First-principles data

With PBE, we obtain for Hg-1223 (Cu$_{3}$Ca$_{2}$Ba$_{2}$HgO$_{8}$) ((100) in-plane biaxial strain of +1.5%) a N(E) within ~0.4 eV of E$_{F}$ of 0.146 states/eV per atom.
Calculations on OsFeSr$_{2}$O$_{6}$ [I4/mmm] with LDA (remark: doubtful) yield a N(E) within ~0.4 eV of E$_{F}$ of 0.564 states/eV per atom and a largest single-site spin moment (m$_{max}$) of 3.544 μ_B.
Calculations on Ti$_{3}$ZrSe$_{8}$ [P$\bar{4}$m2] ((100) in-plane biaxial strain of +2%) with PBEsol yield a N(E) within ~0.4 eV of E$_{F}$ of 0.411 states/eV per atom, a strain energy of 6.034 meV per atom and an average in-plane stress (tensile positive) of 2.115 GPa.
Calculations on Si$_{7}$C$_{6}$Ge [Imm2] with PBE yield a N(E) within ~0.4 eV of E$_{F}$ of 0.072 states/eV per atom.
Calculations on Al$_{2}$AgCo [P4/mmm] (non-spin-polarized) with LDA yield a N(E) within ~0.4 eV of E$_{F}$ of 0.471 states/eV per atom.
Calculations on TaMo2N3 [P-6m2] with PBE yield a N(E) within ~0.4 eV of E$_{F}$ of 0.403 states/eV per atom.
Calculations on TaTiSi$_{2}$ [Pm] with r2SCAN+SOC yield a N(E) within ~0.4 eV of E$_{F}$ of 0.484 states/eV per atom.
With PBEsol, we obtain for Re2SeMoO12 [P4mm] (on the lattice of Re2WMoO12) (remark: doubtful) a N(E) within ~0.4 eV of E$_{F}$ of 0.117 states/eV per atom.
Calculations on NiCo$_{5}$Ge$_{3}$Si$_{3}$ [Imm2] with PBEsol yield a N(E) within ~0.4 eV of E$_{F}$ of 0.687 states/eV per atom, a spin polarization near E$_{F}$ of -26.83 % and a largest single-site spin moment (m$_{max}$) of 0.562 μ_B.
With r2SCAN+D3(BJ), we obtain for Mo3TiS8 [P-6m2] a N(E) within ~0.4 eV of E$_{F}$ of 0.140 states/eV per atom.
With PBE+D3(BJ), we obtain for WNbSe$_{4}$ [C2/m] ((100) in-plane biaxial strain of -1%) (remark: doubtful) a N(E) within ~0.4 eV of E$_{F}$ of 0.463 states/eV per atom.
With BLYP, we obtain for WTaN$_{2}$ [Cm] a N(E) within ~0.4 eV of E$_{F}$ of 0.426 states/eV per atom.
Calculations on B2 MnPd with RPBE (remark: doubtful) yield a N(E) within ~0.4 eV of E$_{F}$ of 0.568 states/eV per atom.
With optB88-vdW, we obtain for ReMo$_{2}$WS$_{8}$ [Pmm2] (under uniaxial strain of -1.5% in the [001] direction) (remark: doubtful: the average over energy may be far from the value at the Fermi level itself, and can even change the other way) a N(E) within ~0.4 eV of E$_{F}$ of 0.242 states/eV per atom.
Calculations on Bi$_{2}$Pd$_{3}$Se$_{2}$ [C2/m] ((010) in-plane biaxial strain of +1%) with PBEsol yield a N(E) within ~0.4 eV of E$_{F}$ of 0.333 states/eV per atom, a strain energy of 1.125 meV per atom and an average in-plane stress (tensile positive) of 0.912 GPa.
With PBE, we obtain for Mo$_{2}$TiN$_{3}$ [P$\bar{3}$m1] ([0001], [11$\bar{2}$0] shear strain component = +2.25%) a N(E) within ~0.4 eV of E$_{F}$ of 0.403 states/eV per atom, a strain energy of 4.023 meV per atom and a σ$_{shear}$ of 5.692 GPa.
With PBE, we obtain for Al$_{5}$CdCu$_{3}$Mn$_{3}$ [P4mm] a N(E) within ~0.4 eV of E$_{F}$ of 0.468 states/eV per atom, a spin polarization near E$_{F}$ of -20.52 % and a largest single-site spin moment (m$_{max}$) of 2.627 μ_B.
With rev-vdW-DF2, we obtain for HfTa4W2C7 [R3m] a N(E) within ~0.4 eV of E$_{F}$ of 0.337 states/eV per atom.
Calculations on Pd$_{4}$PtCo$_{4}$Fe$_{3}$ [Pmm2] ((010) in-plane biaxial strain of -2.25%) with PBEsol yield a N(E) within ~0.4 eV of E$_{F}$ of 0.856 states/eV per atom, a spin polarization near E$_{F}$ of -53.31 %, a largest single-site spin moment (m$_{max}$) of 2.958 μ_B, a strain energy of 12.06 meV per atom and an average in-plane stress (tensile positive) of -6.977 GPa.
With PBEsol, we obtain for Ni$_{2}$RuTiSi$_{8}$ [P2/m] (2 GPa) a N(E) within ~0.4 eV of E$_{F}$ of 0.318 states/eV per atom.
With PBE, we obtain for Li2La2Ti3Se10 [I4/mmm] (at 4 GPa) a N(E) within ~0.4 eV of E$_{F}$ of 0.197 states/eV per atom.
With AM05, we obtain for MoTiNb$_{2}$S$_{8}$ [Cm] a N(E) within ~0.4 eV of E$_{F}$ of 0.369 states/eV per atom.
Calculations on MoZrN$_{2}$ [P3m1] with PBEsol yield a N(E) within ~0.4 eV of E$_{F}$ of 0.397 states/eV per atom.
Calculations on MoIrSiGe [Pmm2] with WC yield a N(E) within ~0.4 eV of E$_{F}$ of 0.564 states/eV per atom.
Calculations on Mo$_{8}$ZrHf$_{3}$ [R3m] ((0001) in-plane biaxial strain of +1.6%) with PBEsol yield a N(E) within ~0.4 eV of E$_{F}$ of 0.604 states/eV per atom, a strain energy of 8.249 meV per atom and an average in-plane stress (tensile positive) of 4.607 GPa.
With vdW-DF-C09, we obtain for SbVTe$_{4}$ [Pmn2$_{1}$] ((001) in-plane biaxial strain of -2%) a N(E) within ~0.4 eV of E$_{F}$ of 0.694 states/eV per atom.
Calculations on Pt$_{4}$SSe$_{3}$Te$_{4}$ [P3m1] (under uniaxial strain of +2% in the [0001] direction) with PBE+D3(BJ) yield a N(E) within ~0.4 eV of E$_{F}$ of 0.355 states/eV per atom.
With PBEsol, we obtain for VZr$_{3}$N$_{4}$ [Pm$\bar{3}$m] (+1% (001) biaxial strain, out-of-plane dimension fixed) a N(E) within ~0.4 eV of E$_{F}$ of 0.304 states/eV per atom and a largest single-site spin moment (m$_{max}$) of 1.867 μ_B.
With r2SCAN, we obtain for TaNb2N3 [Pmn21] (-0.8% biaxial strain in the (001) plane) a N(E) within ~0.4 eV of E$_{F}$ of 0.081 states/eV per atom, a strain energy of 3.690 meV per atom and an average in-plane stress (tensile positive) of -6.367 GPa.
With r2SCAN, we obtain for CSi$_{5}$ [P$\bar{6}$m2] ((0001) in-plane biaxial strain of -0.5%) a N(E) within ~0.4 eV of E$_{F}$ of 0.109 states/eV per atom, a strain energy of 0.671 meV per atom and an average in-plane stress (tensile positive) of -1.192 GPa.
With r2SCAN, we obtain for Al$_{2}$Ga$_{4}$N$_{3}$Sb$_{3}$ [Cm] (remark: doubtful) a N(E) within ~0.4 eV of E$_{F}$ of 0.220 states/eV per atom.
With LDA, we obtain for Sc$_{5}$YN$_{6}$ [P$\bar{3}$m1] a N(E) within ~0.4 eV of E$_{F}$ of 0.048 states/eV per atom.